Calculated properties

LDA gives cubic ordered Ta0.5Nb0.5Co2 (F-43m, no. 216) (ferromagnetic (001) planes stacked antiferromagnetically) a DOS near EF (about ±0.2 eV) of 1.540 states/eV per atom and a largest local magnetic moment (spin contribution) of 0.000 μB.